Simulation summary

compound & space group & case & theory & remark & result \\
\hline
hydroxylated α-Al$_2$O$_3$ substrate, (0001) face, bridging OH site density 15.3 nm⁻² & - & reaction O-H* + SiH2Cl2 → O-SiH2Cl* + HCl (first ligand exchange), in-plane supercell area 1.37 nm² & transition-state theory on RPBE//r2SCAN+rVV10 & r2SCAN+rVV10 missed its lab check on barriers; the products lie above the transition state & log10 r (r in s⁻¹ per free site), from the gas phase at 1 Torr and 100 °C -12.7; log10 r (r in s⁻¹ per free site), from the gas phase at 1 Torr and 200 °C -10.0; log10 r (r in s⁻¹ per free site), from the gas phase at 1 Torr and 300 °C -8.2; log10 r (r in s⁻¹ per free site), from the gas phase at 1 Torr and 400 °C -6.9 \\
tetragonal BaTiO$_3$ & No. 99 & substitutional gallium on the barium site & DD-RSH-CAM & the perfect host is probably unstable at 0 K & nearest-neighbor Ga-O distance (charge state +1) 1.88 Å; magnitude of the Ga displacement from its lattice site for defect charge +1 1.35 Å; nearest-neighbor Ga-O distance (charge state -1) 2.36 Å; magnitude of the Ga displacement from its lattice site for defect charge -1 0.44 Å \\